Calculated properties

Q: What does SevenNet-l3i5 (machine-learned potential) give for Ca1 Hf1 La2 O6 (space group P-6m2)?
A: The softest optical mode frequency at q = 0 (negative if unstable) is -87.58 cm^-1.

Task: estimate the MS2 result for CdSe (space group Fm-3m) (-0.75% uniaxial strain along [001]).
Answer: DOS within ~0.2 eV of EF 0.227 states/eV per atom, mean magnitude of the group velocity on the Fermi surface 3.455 10⁵ m/s, strain energy 0.402 meV per atom and uniaxial stress (tension positive) -0.749 GPa